Q: What does PBEsol give for Ge3Si3N8 (R3, #146) (biaxially strained by +2% in the (10-10) plane)?
A: The electron effective mass is 0.33 m_e.

Q: What does r2SCAN+rVV10 give for Sn5Ge3O8 (Cm, #8) (remark: doubtful: the cell's symmetry or starting geometry may have kept it from a lower structure)?
A: The electron effective mass is 0.39 m_e.

Task: estimate the revTPSS result for Ba2ZrTiO6 (P4/mmm, #123) (remark: doubtful).
Answer: electron effective mass 0.69 m_e

Q: What does PBEsol give for Ga3Al2N5 (R3m) (-0.75% biaxial strain in the (0001) plane)?
A: The electron effective mass is 0.22 m_e.

Task: estimate the vdW-DF-C09 result for Ga2TeSe (P-6m2, #187) (P-6m2 configuration, 5% heteroatomic pairs).
Answer: electron effective mass 0.08 m_e

Task: estimate the LDA result for B3N2P (Imm2, #44) (under uniaxial strain of -0.8% in the [100] direction).
Answer: electron effective mass 0.28 m_e

Q: What does WC give for Ga6Al2P7As (P3m1, #156) ((0001)-plane biaxial strain: +2.25%, cell clamped out of plane)?
A: The electron effective mass is 0.17 m_e.

Task: estimate the LDA result for PbCdSn2S4 (C2/m) (-0.75% biaxial strain in the (100) plane) (remark: doubtful: the gap is so narrow that the bands may be inverted).
Answer: electron effective mass 0.23 m_e

Task: estimate the PBEsol result for TaVO5 (P21/m) (+1.5% biaxial strain in the (010) plane) (remark: doubtful).
Answer: electron effective mass 2.19 m_e

Task: estimate the PBE result for YAlN2 (R-3m, #166).
Answer: electron effective mass 0.32 m_e

Task: estimate the PBE+D3(BJ) result for Lu2GaAlO6 (C2/m, #12).
Answer: electron effective mass 0.37 m_e

Task: estimate the rSCAN result for MgZn4S3Se2 (R3m, #160) (biaxially strained by -2.4% in the (0001) plane).
Answer: electron effective mass 0.19 m_e

Q: What does r2SCAN+rVV10 give for RbInH4 (I-4m2, #119)?
A: The electron effective mass is 0.40 m_e.

Q: What does PBE give for MgSnSiO5 (Amm2)?
A: The electron effective mass is 0.34 m_e.

Q: What does r2SCAN give for V2O5 (vanadia) (Cm, #8) (constrained to the Ta2O5 lattice)?
A: The electron effective mass is 3.97 m_e.

Task: estimate the PBEsol result for InGaAl2O6 (R3, #146).
Answer: electron effective mass 0.31 m_e

Q: What does LDA give for LuTaO4 (lutetium orthotantalate) (Cmmm, #65) (remark: doubtful)?
A: The electron effective mass is 0.88 m_e.

Q: What does LAK give for SnSi4C5 (R3m, #160)?
A: The electron effective mass is 0.39 m_e.

Q: What does SCAN give for In5BN6 (P31m, #157)?
A: The electron effective mass is 0.06 m_e.

Task: estimate the LDA result for Al3P2As (P3m1, #156) (biaxially strained by +2.4% in the (0001) plane).
Answer: electron effective mass 0.32 m_e

Task: estimate the LAK result for Na2SnWO6 (R-3, #148).
Answer: electron effective mass 0.75 m_e

Q: What does optB86b-vdW give for SnSi5C6 (P3m1)?
A: The electron effective mass is 0.44 m_e.

Q: What does LDA give for GaAlSb2 (Cm, #8) (remark: doubtful: the gap is so narrow that the bands may be inverted)?
A: The electron effective mass is 0.07 m_e.

Task: estimate the rVV10 result for Sr2BiTaO6 (Pmm2, #25) (remark: doubtful).
Answer: electron effective mass 0.92 m_e